Simulation summary

With GGA-PBE, we obtain for a (111) slab of L12 TiZn3 (No. 221) (6.7 Å thick film) an electronic density of states near the Fermi level (within about 0.2 eV) of 0.908 states/eV per atom.
Calculations on a (100) slab of diplatinum silicide (Pt2Si) (No. 139) (7.9 Å thick film) with GGA-PBE yield an electronic density of states near the Fermi level (within about 0.2 eV) of 0.550 states/eV per atom.
Calculations on a (010) slab of NiCu5 (No. 12) (11.3 Å thick film) with GGA-PBEsol yield an electronic density of states near the Fermi level (within about 0.2 eV) of 0.414 states/eV per atom.
Calculations on a slab cut parallel to the (110) plane of NaBi (~12 Å thick ({100} of the parent cubic lattice), outermost Na replaced by Li) with DFT-LDA (remark: doubtful) yield an electronic density of states near the Fermi level (within about 0.2 eV) of 0.612 states/eV per atom.
Calculations on a (110) slab of HfZrN2 (No. 123) (4.6 Å thick film) with DFT-LDA yield an electronic density of states near the Fermi level (within about 0.2 eV) of 0.477 states/eV per atom.
With DFT-LDA, we obtain for a two-dimensional structure of yttrium monochloride (YCl) (No. 166) (1L nanosheet) an electronic density of states near the Fermi level (within about 0.2 eV) of 1.747 states/eV per atom.
Calculations on a (010) slab of nickel monosilicide (NiSi) (No. 59) (4.9 Å thick film) with GGA-PBE yield an electronic density of states near the Fermi level (within about 0.2 eV) of 0.535 states/eV per atom.
Calculations on a (100) slab of NbVAsP (No. 44) (8.3 Å thick film) with GGA-PBE yield an electronic density of states near the Fermi level (within about 0.2 eV) of 0.996 states/eV per atom.
Calculations on the (11-20) surface of NbWCN (P3m1) (5.8 Å film) with DFT-LDA yield an electronic density of states near the Fermi level (within about 0.2 eV) of 0.632 states/eV per atom.
With LDA (VWN), we obtain for a sheet of ScSbSeTe2 (R3m) (2 layers) (remark: doubtful) an electronic density of states near the Fermi level (within about 0.2 eV) of 0.211 states/eV per atom.
With DFT-LDA, we obtain for NbWS2Se2 (No. 6) an electronic density of states near the Fermi level (within about 0.2 eV) of 0.411 states/eV per atom.
Calculations on HfNiGeSi (No. 11) with GGA-PBE yield an electronic density of states near the Fermi level (within about 0.2 eV) of 0.465 states/eV per atom.
With r²SCAN, we obtain for a (110) film of RuAl (about 12 Å thick, with Mg for the outermost Al) an electronic density of states near the Fermi level (within about 0.2 eV) of 0.998 states/eV per atom.
With GGA-PBE, we obtain for a (010) slab of Bi3Sb (No. 8) (6.8 Å thick film) an electronic density of states near the Fermi level (within about 0.2 eV) of 0.267 states/eV per atom.
With AM05, we obtain for a (110) slab of B1 zirconium nitride (9.6 Å thick film) an electronic density of states near the Fermi level (within about 0.2 eV) of 0.310 states/eV per atom.
Calculations on a (11-20) slab of SrAu2 (No. 191) (12.0 Å thick film) with WC yield an electronic density of states near the Fermi level (within about 0.2 eV) of 0.270 states/eV per atom.